First-principles data

compound  system  method  C 2p weight in the hole orbital created by vertical ionization [%]  root-mean-square radius of the orbital emptied on vertical ionisation [Å]
gaseous TiPh(OMe)3  name: trimethoxo(phenyl)titanium  ωB97M-V//ωB97X-D3(BJ)  94  1.9